DFT results

Compound  Space group  Method  Remark  Result
K2ZrWO6  P4/mmm  SCAN  doubtful: it includes the strain energy of another functional's geometry  formation energy -2.70 eV per atom
CuPt-ordered GaAlAs2  R3m  DFT-PBEsol  -  volume 22.8 Å³ per atom